Simulation summary

Compound, Symmetry, System, Method, Remark, Result, measured
Sr2BiTaO6, Pmm2, -, PBEsol, -, d_max from O to its first coordination shell 2.362 angstrom, -
calcium carbonate, "Pnma, no. 62", -, PBEsol, doubtful: the differences between the cells may be largely numerical noise or rounding, electron effective mass m* 1.35 mₑ, -
1T-SnSe2, P-3m1, -, rev-vdW-DF2, -, lowest ω_opt(Γ) (< 0 if imaginary) 119.6 cm-1, -
AlB3N2As2, "P3m1, no. 156", at the lattice parameters of AlB3N2P2, rev-vdW-DF2, -, average DOS within approximately ±0.2 eV of the Fermi level 0.199 states/eV per atom, -
lanthanum scandium tantalum oxide (LaScTa2O8), "Cm, no. 8", "(001) biaxial strain, ε = +1.5%", PBEsol, -, lattice parameter a 15.18 angstrom; b lattice parameter 3.947 angstrom; lattice parameter c 5.454 angstrom; crystal density 6.870 g/cm^3; nearest-neighbor distance averaged over all atoms 1.985 angstrom; shortest center-to-vertex distance in the Ta coordination polyhedron 1.832 angstrom, -
BeTeO4, "I-4, no. 82", +1.8% [100]/[001] shear strain, HSE06@PBE, -, calculated lowest direct band-gap energy E_dir 4.928 eV, -
ordered Ge2.5Si0.5N4, "I-4, no. 82", -, rev-vdW-DF2, -, average volume per atom 11.4 A^3/atom, -
strontium zirconium silicide (Sr5Zr3Si8), "C2, no. 5", -, SevenNet-0 (machine-learned potential), -, average volume per atom 23.9 A^3/atom, -
ordered MoSe0.5Te1.5, "P3m1, no. 156", -, GW (G0W0 from PBE), doubtful, calculated lowest direct band-gap energy E_dir 1.262 eV, -
mercury(I) oxide, "Pn-3m, no. 224", -, LDA, doubtful, average DOS within approximately ±0.2 eV of the Fermi level 0.306 states/eV per atom, -
chromium osmium oxide (Cr2OsO6), "P42/mnm, no. 136", -, r²SCAN, -, maximum atom-resolved spin moment 2.740 Bohr magnetons, -
indium vanadate, "I41/a, no. 88", -, HSE06, -, calculated bandgap energy 3.13 eV, -
Li4In2PbSn, R-3m, -, SevenNet-l3i5 (machine-learned potential), -, formation energy from the elements -0.30 eV per atom, -
barium zirconium titanium oxide (Ba2ZrTiO6), "P4/mmm, no. 123", +1.5% [001]/[100] shear strain, MACE-MPA-0 (machine-learned potential), -, energy difference ΔE with respect to the unstrained lattice 0.906 meV atom⁻¹; shear stress τ 1.361 GPa, -
ordered Zn0.5Hg0.5S, "P-4m2, no. 115", -, PBEsol, without LO-TO splitting, highest-frequency Γ mode without LO–TO splitting 299 cm-1, -
silica, "I-4, no. 82", "(110) biaxial strain, ε = +0.75%", HSE06@PBE, -, calculated bandgap energy 7.38 eV, unstrained SiO2 (amorphous): band gap = 8.9 eV (approximate)